compound	symmetry	theory	remark	energy relative to the composition-weighted average of Ba3Pb2Nb4O15 and Sr3Pb2Nb4O15 in their P3m1 forms [meV/atom]
BaSr2Pb2Nb4O15	P3m1, no. 156	r2SCANh	doubtful: it includes the strain energy of another functional's geometry	-3.935